First-principles data

tetragonal CoNiSi4 (110) in I41/amd, #141, 7.6 Å film by rev-vdW-DF2 (remark: doubtful: it includes the strain energy of another functional's geometry) → γ_surf 1.7 J/m2
ZnCo2S4 in I41/amd by DFT-PBE → a 6.808 Å, unit-cell edge length c 9.631 Å